First-principles data

At the r2SCAN+rVV10 level, CH4 adsorbed on fluorinated bixbyite Y2O3(111) with 9.3 F per nm² (molecular adsorbate, areal density 0.52 nm⁻²) (remark: one of several forms of this termination) shows a net Bader charge on the adsorbate of 0.01 e and a vacuum level shift on adsorption of -0.10 eV.
According to r2SCAN with semicore states, a Zn atom (bonded to 4 O at 1.92 to 2.04 Å) (the 2nd highest in coupling of 3 such) in amorphous In-Ga-Zn oxide (In:Ga:Zn = 5:1:3) (defect-free, quenched sample 5) (remark: such values missed their lab check; a learned potential made the glass) has a quadrupole coupling C_Q of ⁶⁷Zn of 18.9 MHz.
According to r2SCAN+rVV10, the etch step (*Ge)(*Si)(*SiH)GeH + HCl(g) → (*Ge)(*Si)GeHCl + *SiH2 (HCl breaking the Ge-Si dimer bond) on hydrogen-passivated Si0.5Ge0.5(100)-2×1 surface with a single H bonded to every dimer atom (reacting Ge with initial Ge–H 1.54 Å, Ge–Si 2.40 and 2.46 Å and Ge–Ge 2.44 Å, 2.46 Å bond cleaved, 1.22 nm² supercell) (remark: not checked against measurements; one random arrangement of the alloy) has an adsorption energy before reaction (negative if bound) of -0.20 eV and a reaction energy (from the separated reactants to the product) of -0.70 eV.
According to r2SCAN with a full core hole, a hydroxyl's O at interstitial H (charge +1) in amorphous In-Zn oxide (In:Zn = 1:3) (remark: such values missed their lab check; a learned potential made the glass; some sites include a lasting rearrangement of the glass) has a shift of the centroid of the O K-edge absorption (relative to the same atom without the defect, mean over 31 sites) of 0.95 eV, a shift of the centroid of the O K-edge absorption (relative to the same atom without the defect, lowest of 31 sites) of 0.44 eV, a shift of the centroid of the O K-edge absorption (relative to the same atom without the defect, highest of 31 sites) of 1.37 eV, a scatter (1σ) of the shift of the centroid of the O K-edge absorption (over 31 sites) of 0.25 eV, a shift of the centroid of the O K-edge absorption (relative to the same atom without the defect, mean over the 6 sites where it's bonded to 2 In and 1 Zn) of 1.10 eV and a shift of the centroid of the O K-edge absorption (relative to the same atom without the defect, mean over the 4 sites where it's bonded to 1 In and 1 Zn) of 1.03 eV.
At the rev-vdW-DF2//r2SCAN+rVV10 level, AlEt3 adsorbed on bare β-Si3N4(0001) (coverage 0.67 per nm², reacted: split into Al (on N) and 3 × C2H5 (on Si), 3 Al-C bonds opened) (remark: not checked against measurements; counts from the monomer, though the vapour can be largely dimers; the surface is metastable, as it has a lower form; other products may be lower) shows a reactive adsorption energy from the gas (negative if exothermic) of -7.77 eV.
At the r2SCAN+rVV10 level, a 5-atom Sb cluster on monolayer MoTe2 (unreacted with the surface) (remark: this method missed its lab check) shows an energy of the heaped or upright form less the flat-lying form of -0.88 eV.
At the DFT-HSE06 level, a Re-for-In substitution (Re_{In}) in cubic InP in F-43m (total magnetic moment 1 μB for q = +1 and 0 μB for q = 0) (remark: such values missed their lab check) shows a relaxation energy (charge +1, from the geometry of charge 0) of 0.10 eV, a Huang Rhys factor (charge +1, from the geometry of charge 0) of 4.7, an effective phonon energy (charge +1, along the +1/0 configuration coordinate) of 18 meV, a relaxation energy (charge 0, from the geometry of charge +1) of 0.10 eV, a Huang Rhys factor (charge 0, from the geometry of charge +1) of 4.6 and an effective phonon energy (charge 0, along the +1/0 configuration coordinate) of 18 meV.
According to HSE06 (relaxed in HSE06), the O-site Cl dopant in a-InGaZnO4 (fourfold O site in the pristine host, with Zn at 1.91 Å and In at 2.16, 2.16 and 2.29 Å) (remark: a learned potential made the glass; not checked against measurements; one site in one model) has a Fermi level, counted upwards from the conduction band minimum, at which the ion takes two electrons and parts into a neutral O vacancy and a distant ion (charge +1) of 0.44 eV.
According to DFT-HSE06, a Cl-for-Sb substitution (Cl_{Sb}) in ordered AlSb0.75As0.25 in P-43m (ordered alloy) has a distance from the Cl atom to its nearest neighbour, Al (charge +2) of 2.44 Å, a displacement of the Cl atom from the lattice site (charge +2) of 0.40 Å, a distance from the Cl atom to its nearest neighbour, Al (charge 0) of 2.35 Å and a displacement of the Cl atom from the lattice site (charge 0) of 1.07 Å.
According to LAK on r2SCAN geometries, an In atom (bonded to 5 O at 2.03 to 2.47 Å) in amorphous 1:3:2 indium-gallium-zinc oxide (quenched, defect-free, sample ID 6) (remark: such values missed their lab check, which had only other elements; a learned potential made the glass) has a quadrupole coupling C_Q of ¹¹⁵In of -378 MHz.
According to DFT (LDA), a bilayer of ZrSSe (Se-Zr-S from the bottom) on SnS2 sliding from AbC AcB to AbC BaC stacking (sites lettered from the bottom, anions in capitals, strained to a common lattice) (remark: not checked against measurements; the LDA lacks long-range dispersion) has an interlayer binding energy (in AbC BaC stacking) of 12.59 meV/Å².
At the r2SCAN+rVV10 level, N,F-codoped polar orthorhombic HfO2 (Pca2_1) with N on 1.56% and F on 1.56% of the anion sites (unclamped Hf32O62NF supercell, homogeneous polarization inversion via centrosymmetric Pbcm, O shifting across the cation planes) (remark: not checked against measurements) shows a switching barrier of 163.7 meV per formula unit, an energy of the reversed state relative to the start, with the dopants left in place of 3.3 meV per formula unit and a spontaneous polarization (half the charge switched along c) of 67.3 μC/cm².
According to RPBE//rev-vdW-DF2, the β-hydrogen elimination Ru(C2H5)Cp(CO)2* → Ru(C2H4)Cp(CO)2* + H* over Ru(0001) precovered with 7.5 NH per nm² (A = 1.59 nm²) (remark: the layer has a lower arrangement that the search missed; the reactant is unbound in this method, so this means little) has an activation barrier from the adsorbed reactant of 1.49 eV.
According to LAK with a full core hole on r2SCAN geometries, the mean spectrum of 8 random O atoms in Ga-Zn-O in the amorphous phase (Ga:Zn at. ratio 1:1) (non-defective cell, melt-quench realization 1, spectrum broadened by 1 eV, photon energies calibrated using the experimental ZnO peak) (remark: such values missed their lab check; a learned potential made the glass) has an onset of the O K-edge absorption (where the cross-section reaches 0.25 Mb) of 532.15 eV, a centroid of the O K-edge absorption (over 528 to 548 eV) of 538.68 eV and a peak energy of the O K-edge absorption (the only peak) of 534.3 eV.
According to r2SCAN+rVV10//rev-vdW-DF2, HI adsorbed on Mo(110) already carrying 12.5 CO adsorbates per square nanometre (A = 1.12 nm²) (remark: the same calculation in rev-vdW-DF2 missed its lab check on clean surfaces; an adsorbed state may be short-lived; it binds differently on the clean surface) has a change in adsorption energy from the clean surface (positive if weaker) of 0.85 eV.
According to DFT-r2SCAN, migration of the P interstitial in MoN in Pnma (ground state P on a N site with the N kicked out, highest saddle point for in-plane migration in (100), P coordinated by 1 N, host N displaced from lattice sites) has a Bader charge of P of 0.51 e and a Bader volume of P of 9.5 Å³.